First-principles data

| compound | space group | case | method | remark | result |
|---|---|---|---|---|---|
| ferroelectric LiO3Ta | R3c | interstitial Cu atom | HSE06 | a lower state may be missing; less sure for a partly filled d or f shell; the host's gap is unsure; the guest may have taken a host atom's site; this method missed its lab check | (+3/+2) thermodynamic transition level above the valence band edge 1.41 eV; (+3/+2) thermodynamic transition level below the conduction band edge 4.02 eV; (+2/+1) thermodynamic transition level above the valence band edge 2.99 eV; (+2/+1) thermodynamic transition level below the conduction band edge 2.43 eV |
| amorphous In-Ga-O with In:Ga = 2:1 | - | O atom (bonded to 2 In and 1 Ga; 3.40 Å from the defect) at interstitial H (charge -1; as H on metal; nearest metals In at 1.7 Å, Ga at 2.6 Å, In at 2.8 Å, In at 3.0 Å and In at 3.4 Å) | LAK on r2SCAN geometries | such values missed their lab check; a learned potential made the glass; usually not the lowest form at this charge; includes a lasting rearrangement of the glass | ¹⁷O QCC (C_Q) 4.68 MHz |
| cubic diamond (C) | - | Zr at a substitutional site, charge-state-specific ground-state geometry | DD-r2SCAN | - | (0/-1) thermodynamic transition level above the valence band edge 4.97 eV; d(ET − EV)/dp, 0/-1 level 3 meV/GPa; pressure coefficient of EC − ε(0/-1) 2 meV/GPa |
| wurtzite GaN | P63mc | substitutional Ca on the Ga site adjacent to substitutional Be on the Ga site, charge -1, spin 1/2, about C1 symmetry, nucleus: Ga with 4 N at 1.94 to 1.96 Å, 3.25 Å from the atom with the most spin | PBEsol on HSE06 geometries | the isotropic part lacks core polarization | Fermi contact term for ⁶⁹Ga -19.5 MHz; ⁶⁹Ga anisotropic hyperfine parameter b (A∥ = a + 2b) 0.64 MHz |
| rearranged form of fluorinated hexagonal La2O3(0001), with F, after adsorbing 0.8 HF per nm² | - | 1.20 nm² surface cell | rev-vdW-DF2//r2SCAN+rVV10 | a rebuilt layer, which a real surface needn't reach | ΔV_vac relative to the unmodified surface, referenced to the bulk-like potential in the slab interior -0.25 eV |
| a single In adatom on bare CoSi2(111), ending in a Si-Co-Si trilayer | - | unreacted with the surface | r2SCAN+rVV10 | this method missed its lab check | adsorption energy relative to the isolated gas-phase atom (positive = exothermic) 3.47 eV |
| Al(CH3CH(CH2)CH3)3 adsorbed on Al/Ni-terminated NiAl(110) precovered with 6.1 Cl per nm² | - | 1.64 nm² cell | rev-vdW-DF2 | this method missed its lab check on clean surfaces; the layer rearranges into a higher form than its reference, and a lower one may exist; an adsorbed state may be short-lived; it may split as it lands; the search may have missed a lower arrangement of the layer; it binds differently on the clean surface | adsorption energy penalty vs. the clean surface (positive = weaker binding) 0.25 eV |
| sapphire (Al2O3) | - | substitutional Na on the Al site, charge -1, spin 1/2, about C1 symmetry, nucleus: Al with 6 O at 1.81 to 2.04 Å, 1.88 Å from the atom with the most spin | HSE06 | the isotropic part lacks core polarization | principal ²⁷Al hyperfine coupling of smallest magnitude -24.1 MHz; principal ²⁷Al hyperfine coupling of second-largest magnitude -26.7 MHz; largest-magnitude principal value of the ²⁷Al hyperfine tensor -26.9 MHz |